1. gaseous bis(tert-butyl)tellurium (Te(tBu)2), Te atom (bonded to 2 C), isolated molecule: PBEsol ΔSCF on r2SCAN+rVV10 geometries (remark: its lab check passed, but lacked some of these elements; its calibration, in a metal, may not carry over) tellurium 3d5/2 ionisation energy referred to the vacuum level and calibrated against one measured line 578.60 eV